Simulation summary

Task: estimate the rev-vdW-DF2 result for the reaction Co(EtCp)2(g) + 5 CH3OH(g) → Co(s) + 7 C2H4(g) + 5 HCHO(g) (remark: this method missed its lab check, putting depositions too far uphill).
Answer: electronic energy of reaction 7.76 eV, ΔG$_{rxn}$ (200 °C, each gas at 1 bar) 2.32 eV, ΔG$_{rxn}$ (300 °C, each gas at 1 bar) 1.37 eV and ΔG$_{rxn}$ (400 °C, each gas at 1 bar) 0.42 eV

Q: What does rev-vdW-DF2 give for the reaction ScCp3(g) + SiH3CH3(g) → ScSi(s) + 43/14 CpH(g) + 9/14 CH4(g) (remark: this method missed its lab check, putting depositions too far uphill)?
A: The electronic energy of reaction is 1.56 eV, the ΔG$_{rxn}$ (200 °C, each gas at 1 bar) is 0.39 eV, the ΔG$_{rxn}$ (300 °C, each gas at 1 bar) is 0.13 eV and the ΔG$_{rxn}$ (400 °C, each gas at 1 bar) is -0.11 eV.

Q: What does rev-vdW-DF2 give for the deposition of MoSi$_{2}$(s) from MoF$_{6}$(g) and 21/2 SiH$_{2}$I$_{2}$(g) releasing 3/2 SiF$_{4}$(g), 7 SiHI$_{3}$(g) and 7 H$_{2}$(g) (remark: this method missed its lab check, putting depositions too far uphill)?
A: The electronic energy of reaction is -8.20 eV, the ΔG$_{rxn}$ (200 °C, each gas at 1 bar) is -9.84 eV, the ΔG$_{rxn}$ (300 °C, each gas at 1 bar) is -10.14 eV and the ΔG$_{rxn}$ (400 °C, each gas at 1 bar) is -10.47 eV.

Q: What does r2SCAN+rVV10//rev-vdW-DF2 give for the reaction 5 TiCpCl3(g) + 3 SiCl4(g) + 16 H2(g) → Ti5Si3(s) + 5 CpH(g) + 27 HCl(g) (remark: this method missed its lab check, putting depositions too far uphill)?
A: The electronic energy of reaction is 28.74 eV, the ΔG$_{rxn}$ (200 °C, each gas at 1 bar) is 22.64 eV, the ΔG$_{rxn}$ (300 °C, each gas at 1 bar) is 21.33 eV and the ΔG$_{rxn}$ (400 °C, each gas at 1 bar) is 20.06 eV.

Task: estimate the rev-vdW-DF2 result for the reaction Cu(hfac)2(g) + 21/4 O3(g) → Cu(s) + 5/2 CF4(g) + 7/4 CO2(g) + 23/4 CO(g) + 21/4 O2(g) + 2 HF(g) (hfac: hexafluoroacetylacetonate) (remark: this method missed its lab check, putting depositions too far uphill).
Answer: electronic energy of reaction -14.60 eV, ΔG$_{rxn}$ (200 °C, each gas at 1 bar) -23.20 eV, ΔG$_{rxn}$ (300 °C, each gas at 1 bar) -24.88 eV and ΔG$_{rxn}$ (400 °C, each gas at 1 bar) -26.53 eV

Q: What does r2SCAN+rVV10//rev-vdW-DF2 give for the reaction Co(acac)3(g) + 3/2 Al(CH3)2Cl(g) → CoAl(s) + 1/2 AlCl3(g) + 9/2 C2H4(g) + 6 CO(g) + 3 CH4(g) (acac: acetylacetonate) (remark: this method missed its lab check, putting depositions too far uphill)?
A: The electronic energy of reaction is 9.54 eV, the ΔG$_{rxn}$ (200 °C, each gas at 1 bar) is 0.49 eV, the ΔG$_{rxn}$ (300 °C, each gas at 1 bar) is -1.20 eV and the ΔG$_{rxn}$ (400 °C, each gas at 1 bar) is -2.88 eV.

Task: estimate the r2SCAN+rVV10//rev-vdW-DF2 result for the reaction Mo(acac)3(g) + 3/2 CH3CH(CH3)OH(g) → Mo(s) + 3/2 CH3C(CH3)O(g) + 6 C2H4(g) + 3 CO2(g) (acac: acetylacetonate) (remark: this method missed its lab check, putting depositions too far uphill).
Answer: electronic energy of reaction 6.81 eV, ΔG$_{rxn}$ (200 °C, each gas at 1 bar) 0.16 eV, ΔG$_{rxn}$ (300 °C, each gas at 1 bar) -1.09 eV and ΔG$_{rxn}$ (400 °C, each gas at 1 bar) -2.33 eV

Q: What does optB88-vdW//rev-vdW-DF2 give for the reaction 1/2 ZrSi2(s) + SiH2Cl2(g) → 2 Si(s) + 1/2 ZrCl4(g) + H2(g) (remark: this method missed its lab check, putting depositions too far uphill)?
A: The electronic energy of reaction is -0.57 eV, the ΔG$_{rxn}$ (200 °C, each gas at 1 bar) is -0.82 eV, the ΔG$_{rxn}$ (300 °C, each gas at 1 bar) is -0.86 eV and the ΔG$_{rxn}$ (400 °C, each gas at 1 bar) is -0.91 eV.

Q: What does optB88-vdW//rev-vdW-DF2 give for the reaction Rh(C2H4)2(acac)(g) + 16 H2O(g) → Rh(s) + 9 CO2(g) + 47/2 H2(g) (acac: acetylacetonate) (remark: this method missed its lab check, putting depositions too far uphill)?
A: The electronic energy of reaction is 7.01 eV, the ΔG$_{rxn}$ (200 °C, each gas at 1 bar) is -5.23 eV, the ΔG$_{rxn}$ (300 °C, each gas at 1 bar) is -6.90 eV and the ΔG$_{rxn}$ (400 °C, each gas at 1 bar) is -8.63 eV.

Q: What does r2SCAN+rVV10//rev-vdW-DF2 give for the reaction 4 ZrCpCl3(g) + 6 H2(g) + 2 SiH4(g) → ZrSi2(s) + 3 ZrCl4(g) + 10 C2H4(g) (remark: this method missed its lab check, putting depositions too far uphill)?
A: The electronic energy of reaction is 3.25 eV, the ΔG$_{rxn}$ (200 °C, each gas at 1 bar) is 2.58 eV, the ΔG$_{rxn}$ (300 °C, each gas at 1 bar) is 2.20 eV and the ΔG$_{rxn}$ (400 °C, each gas at 1 bar) is 1.86 eV.

Task: estimate the RPBE//rev-vdW-DF2 result for the reaction 13 Al(CH3CH(CH2)CH3)3(g) + 3 [CuI]3(g) → Cu9Al4(s) + 9 Al(CH3CH(CH2)CH3)2I(g) + 21 CH3C(CH2)CH3(g) + 21/2 H2(g) (remark: this method missed its lab check, putting depositions too far uphill).
Answer: electronic energy of reaction 0.31 eV, ΔG$_{rxn}$ (200 °C, each gas at 1 bar) -19.83 eV, ΔG$_{rxn}$ (300 °C, each gas at 1 bar) -23.42 eV and ΔG$_{rxn}$ (400 °C, each gas at 1 bar) -27.03 eV

Task: estimate the r2SCAN+rVV10//rev-vdW-DF2 result for the conversion of WBr5(g) + 5/2 BH3(g) into W(s) + 5/2 BHBr2(g) + 5/2 H2(g) (remark: this method missed its lab check, putting depositions too far uphill).
Answer: electronic energy of reaction -2.90 eV, ΔG$_{rxn}$ (200 °C, each gas at 1 bar) -3.85 eV, ΔG$_{rxn}$ (300 °C, each gas at 1 bar) -4.01 eV and ΔG$_{rxn}$ (400 °C, each gas at 1 bar) -4.17 eV

Q: What does RPBE//rev-vdW-DF2 give for the reaction Ni(acac)2(g) + 23 O3(g) → Ni(s) + 10 CO2(g) + 23 O2(g) + 7 H2O(g) (acac: acetylacetonate) (remark: this method missed its lab check, putting depositions too far uphill)?
A: The electronic energy of reaction is -81.01 eV, the ΔG$_{rxn}$ (200 °C, each gas at 1 bar) is -91.75 eV, the ΔG$_{rxn}$ (300 °C, each gas at 1 bar) is -94.04 eV and the ΔG$_{rxn}$ (400 °C, each gas at 1 bar) is -96.28 eV.

Q: What does r2SCAN+rVV10//rev-vdW-DF2 give for the reaction NiCp(NO)(g) + 2 Al(CH3)3(g) + H2(g) → NiAl(s) + AlCp(g) + CO(g) + 1/2 N2(g) + 5 CH4(g) (remark: this method missed its lab check, putting depositions too far uphill)?
A: The electronic energy of reaction is -4.28 eV, the ΔG$_{rxn}$ (200 °C, each gas at 1 bar) is -5.86 eV, the ΔG$_{rxn}$ (300 °C, each gas at 1 bar) is -6.20 eV and the ΔG$_{rxn}$ (400 °C, each gas at 1 bar) is -6.53 eV.

Q: What does optB88-vdW//rev-vdW-DF2 give for the reaction Pt(CH3)3Cp(g) + CH3CH(CH3)OH(g) → Pt(s) + CH3C(CH3)O(g) + 4 C2H2(g) + 4 H2(g) (remark: this method missed its lab check, putting depositions too far uphill)?
A: The electronic energy of reaction is 9.11 eV, the ΔG$_{rxn}$ (200 °C, each gas at 1 bar) is 3.28 eV, the ΔG$_{rxn}$ (300 °C, each gas at 1 bar) is 2.30 eV and the ΔG$_{rxn}$ (400 °C, each gas at 1 bar) is 1.31 eV.

Task: estimate the r2SCAN+rVV10//rev-vdW-DF2 result for the reaction 5 MoCl5(g) + 34/3 SiH3CH3(g) → Mo5Si3(s) + 25/3 SiCl3CH3(g) + 31/2 H2(g) + 3 CH4(g) (remark: this method missed its lab check, putting depositions too far uphill).
Answer: electronic energy of reaction -23.65 eV, ΔG$_{rxn}$ (200 °C, each gas at 1 bar) -28.23 eV, ΔG$_{rxn}$ (300 °C, each gas at 1 bar) -29.10 eV and ΔG$_{rxn}$ (400 °C, each gas at 1 bar) -30.01 eV

Task: estimate the rev-vdW-DF2 result for the reaction Ir(hfac)(CO)2(g) + 1/4 B2H6(g) → Ir(s) + 1/2 BH2OC(CF3)(CHC(CF3)(O))(g) + 1/2 Hhfac(g) + 2 CO(g) (Hhfac: hexafluoroacetylacetone (enol), hfac: hexafluoroacetylacetonate) (remark: this method missed its lab check, putting depositions too far uphill).
Answer: electronic energy of reaction 0.81 eV, ΔG$_{rxn}$ (200 °C, each gas at 1 bar) -0.54 eV, ΔG$_{rxn}$ (300 °C, each gas at 1 bar) -0.80 eV and ΔG$_{rxn}$ (400 °C, each gas at 1 bar) -1.06 eV

Q: What does r2SCAN+rVV10//rev-vdW-DF2 give for the reaction Ni(iPr-amd)2(g) + SiH3Cl(g) → NiSi(s) + 2 CH3CH(CH3)NCHCH3(g) + 4/3 CH3CCH(g) + 2 HCN(g) + 10/3 H2(g) + HCl(g) (iPr-amd: N,N'-diisopropylacetamidinate) (remark: this method missed its lab check, putting depositions too far uphill)?
A: The electronic energy of reaction is 7.30 eV, the ΔG$_{rxn}$ (200 °C, each gas at 1 bar) is 0.71 eV, the ΔG$_{rxn}$ (300 °C, each gas at 1 bar) is -0.45 eV and the ΔG$_{rxn}$ (400 °C, each gas at 1 bar) is -1.62 eV.

Task: estimate the optB88-vdW//rev-vdW-DF2 result for the reaction RuCp2(g) → Ru(s) + 5 C2H2(g) (remark: this method missed its lab check, putting depositions too far uphill).
Answer: electronic energy of reaction 10.19 eV, ΔG$_{rxn}$ (200 °C, each gas at 1 bar) 6.36 eV, ΔG$_{rxn}$ (300 °C, each gas at 1 bar) 5.65 eV and ΔG$_{rxn}$ (400 °C, each gas at 1 bar) 4.94 eV

Task: estimate the optB88-vdW//rev-vdW-DF2 result for the net deposition reaction TiCl$_{4}$ (g) + 12 SiH$_{2}$I$_{2}$ (g) -> TiSi$_{2}$ (s) + 6 SiI$_{4}$ (g) + 4 SiH$_{3}$Cl (g) + 6 H$_{2}$ (g) (remark: this method missed its lab check, putting depositions too far uphill).
Answer: electronic energy of reaction 0.19 eV, ΔG$_{rxn}$ (200 °C, each gas at 1 bar) -0.50 eV, ΔG$_{rxn}$ (300 °C, each gas at 1 bar) -0.62 eV and ΔG$_{rxn}$ (400 °C, each gas at 1 bar) -0.74 eV

Q: What does rev-vdW-DF2 give for the reaction Zr(CH3O)(MeCp)2(CH3)(g) + 3 Al(C2H5)3(g) → ZrAl3(s) + 2 cyclo[C(CH2)CHCHCHCH](g) + 9 C2H4(g) + CO(g) + 13/2 H2(g) + CH4(g) (remark: this method missed its lab check, putting depositions too far uphill)?
A: The electronic energy of reaction is 13.24 eV, the ΔG$_{rxn}$ (200 °C, each gas at 1 bar) is 1.73 eV, the ΔG$_{rxn}$ (300 °C, each gas at 1 bar) is -0.28 eV and the ΔG$_{rxn}$ (400 °C, each gas at 1 bar) is -2.27 eV.

Q: What does optB88-vdW//rev-vdW-DF2 give for the reaction ScSi(s) + SiH3N(CH3)2(g) → ScN(s) + 2 SiC(s) + 9/2 H2(g) (remark: not checked against measurements)?
A: The electronic energy of reaction is -2.77 eV, the ΔG$_{rxn}$ (200 °C, each gas at 1 bar) is -5.06 eV, the ΔG$_{rxn}$ (300 °C, each gas at 1 bar) is -5.39 eV and the ΔG$_{rxn}$ (400 °C, each gas at 1 bar) is -5.72 eV.

Task: estimate the RPBE//rev-vdW-DF2 result for the reaction Co(iPr-amd)2(g) + Si2H6(g) → CoSi2(s) + 2 HiPr-amd(g) + 2 H2(g) (HiPr-amd: N,N'-diisopropylacetamidine, iPr-amd: N,N'-diisopropylacetamidinate) (remark: this method missed its lab check, putting depositions too far uphill).
Answer: electronic energy of reaction -3.31 eV, ΔG$_{rxn}$ (200 °C, each gas at 1 bar) -4.42 eV, ΔG$_{rxn}$ (300 °C, each gas at 1 bar) -4.67 eV and ΔG$_{rxn}$ (400 °C, each gas at 1 bar) -4.92 eV

Task: estimate the r2SCAN+rVV10//rev-vdW-DF2 result for the reaction NiCp(NO)(g) + 2 SiH4(g) → NiSi2(s) + 1/2 CpH(g) + 5/4 C2H4(g) + NH3(g) + H2O(g) (remark: this method missed its lab check, putting depositions too far uphill).
Answer: electronic energy of reaction -5.17 eV, ΔG$_{rxn}$ (200 °C, each gas at 1 bar) -5.18 eV, ΔG$_{rxn}$ (300 °C, each gas at 1 bar) -5.30 eV and ΔG$_{rxn}$ (400 °C, each gas at 1 bar) -5.41 eV